First-principles data

With PBEsol on HSE06 geometries, we obtain for N on O's site next to Sr on Hf's site in monoclinic HfO2 in P21/c (charge +2, spin 1/2, on the O site with 3 Hf at a mean 2.08 Å, about C1 symmetry) a total spin population on the Hf atoms of 0.03 electrons, a total spin population on the N atoms of 0.61 electrons, a total spin population on the O atoms of 0.35 electrons and a total spin population on the Sr atoms of 0.00 electrons.